[DFT-HSE06] silicon-I, nearest-neighbor Pt_Si–O_i pair, charge +1, spin 1/2, about Cs symmetry, nucleus: Pt with 4 Si at 2.33 to 2.37 Å, part of the defect and with the most spin (remark: transition-metal guests' couplings missed their lab check; probably depends on the cell's size; much of the isotropic part may be the PAW potential's error; the orbital term is left out, and may be large): principal component of A(¹⁹⁵Pt) with the smallest absolute value = 48.9 MHz, platinum-195 hyperfine interaction principal value of second-largest magnitude = -521 MHz, principal component of A(¹⁹⁵Pt) with the largest absolute value = -600 MHz, core-polarization part of the isotropic ¹⁹⁵Pt hyperfine coupling = -56.6 MHz